Compound; Symmetry; Theory; Result
Cs3VO2(SO4)2; P2/c; DFT (r2SCAN); "band gap pressure coefficient 36.5 meV/GPa; calculated slope of Eg versus the natural logarithm of volume -0.66 eV; calculated volume deformation potential of the minimum direct band gap -0.65 eV; bulk modulus (K) 18.0 GPa"
CaYF5; C2/c; DFT (r2SCAN); "band gap pressure coefficient 24.6 meV/GPa; calculated slope of Eg versus the natural logarithm of volume -2.01 eV; calculated volume deformation potential of the minimum direct band gap -2.01 eV; bulk modulus (K) 81.8 GPa"
AuCuNb2S4; P-3m1; DFT (r2SCAN); "band gap pressure coefficient -22.0 meV/GPa; calculated slope of Eg versus the natural logarithm of volume 2.22 eV; calculated volume deformation potential of the minimum direct band gap -0.01 eV; bulk modulus (K) 101 GPa"
Ca2F8SrV; P2/m; r2SCAN+U; "band gap pressure coefficient -3.8 meV/GPa; calculated slope of Eg versus the natural logarithm of volume 0.31 eV; calculated volume deformation potential of the minimum direct band gap 0.20 eV; normalized volume derivative of the magnetic moment, (V/M)(dM/dV) 0.03; bulk modulus (K) 82.0 GPa"
HfNPZn; R-3m; DFT (r2SCAN); "band gap pressure coefficient 14.0 meV/GPa; calculated slope of Eg versus the natural logarithm of volume -1.86 eV; calculated volume deformation potential of the minimum direct band gap -1.67 eV; bulk modulus (K) 133 GPa"
FO3PSn; P21/c; r2SCAN+rVV10; "band gap pressure coefficient -128 meV/GPa; calculated slope of Eg versus the natural logarithm of volume 2.93 eV; calculated volume deformation potential of the minimum direct band gap 2.93 eV; bulk modulus (K) 22.9 GPa"
Sb3O4F; P2/c; DFT (r2SCAN); "band gap pressure coefficient -87.7 meV/GPa; calculated slope of Eg versus the natural logarithm of volume 2.94 eV; calculated volume deformation potential of the minimum direct band gap 3.52 eV; bulk modulus (K) 33.5 GPa"
HMoNaO5Zn; Pnma; DFT (r2SCAN); "band gap pressure coefficient -66.8 meV/GPa; calculated slope of Eg versus the natural logarithm of volume 4.13 eV; calculated volume deformation potential of the minimum direct band gap 4.61 eV; bulk modulus (K) 61.9 GPa"